SrPd$_{2}$GeP (space group I4mm), neutral P-on-Pd antisite, 25-site supercell; r2SCAN; mean outward NN displacement Δr around the defect: 0.170 Å; maximum atomic displacement in the host lattice: 0.377 Å
MgTl$_{2}$SiTe$_{4}$ (space group I$\bar{4}$2m), neutral Te vacancy, 32-site supercell; PBEsol; mean outward NN displacement Δr around the defect: -0.188 Å; maximum atomic displacement in the host lattice: 0.337 Å
InGa$_{3}$Al$_{3}$Sb$_{7}$ (space group Imm2), neutral Ga vacancy (site 1 of 3), 28-site supercell; r2SCAN; mean outward NN displacement Δr around the defect: -0.205 Å; maximum atomic displacement in the host lattice: 0.232 Å
Nb5WCN5 (space group Cm), neutral N vacancy (site 3 of 5), 36-atom cell; r2SCAN; mean outward NN displacement Δr around the defect: 0.011 Å; maximum atomic displacement in the host lattice: 0.048 Å